Calculated properties

compound; symmetry; theory; bulk modulus B [GPa]
DyAl2Si2; P-3m1; r²SCAN; 85
Co7Ni3 intermetallic; Amm2, orthorhombic; GGA-PBEsol; 239
Rh4Zn3Sn; P4/mmm; r²SCAN; 195
Ti4NiBi2 intermetallic; I4/mcm, tetragonal; r²SCAN; 89
Na2HfSi2O7; P-1, triclinic; r²SCAN; 61
Li2PdH2 (lithium palladium hydride); I4/mmm, tetragonal; r²SCAN; 48
Mo7B3 (molybdenum boride); P63mc, hexagonal; r²SCAN; 290
rutile-type PdF2; P42/mnm, tetragonal; r²SCAN; 100
CdZn3Au2Ga2S8; P1; r²SCAN; 58
Mn2VO5 (manganese vanadium oxide); C2/c, monoclinic; r2SCAN+U; 113
Co3AuSb12 (cobalt gold antimonide); R-3, rhombohedral; LDA; 93
HfSi2O6; C2/c, monoclinic; GGA-PBEsol; 98
stannite Cu2ZnSiTe4; I-42m, tetragonal; r²SCAN; 57
TbFe2Ge2 (terbium iron germanide); I4/mmm, tetragonal; r²SCAN; 115
YHfRh; P4/nmm; r2SCAN+rVV10; 100
Hg4SeS3; Pmn21; r²SCAN; 56
HgZn2Se3 (mercury zinc selenide); Imm2, orthorhombic; r²SCAN; 60
V3O6(AsO4); P-4m2, tetragonal; r2SCAN+U; 54
HgIn2Se3 (mercury indium selenide); R3m, rhombohedral; r2SCAN+rVV10; 31
HgCd4O5; I4/m; r²SCAN; 146
CaMg4Cu2 intermetallic; P42/mnm, tetragonal; r²SCAN; 48
Sb3Te2; P-3m1, trigonal; r2SCAN+rVV10; 36
PaIn; P4/mmm; LDA; 96
SrMgFe(PO4)2; P-1, triclinic; r2SCAN+U; 89